Computed values

| crystal | case | functional | remark | quadrupole coupling C_Q of ⁷¹Ga [MHz] |
|---|---|---|---|---|
| amorphous InGaO_x (In/Ga = 1/2) | Ga atom (bonded to 6 O; to 5 O without the defect; 4.00 Å from the defect) at an O vacancy holding two H (charge +2; as one H on metal and a hydroxyl; the missing O was bonded to 1 In and 2 Ga; nearest metals Ga at 1.8 Å, In at 2.1 Å, Ga at 2.2 Å, In at 3.3 Å and Ga at 3.6 Å) | HSE06 on r2SCAN geometries | such values missed their lab check; a learned potential made the glass; the structure isn't a minimum in HSE06 | -9.2 |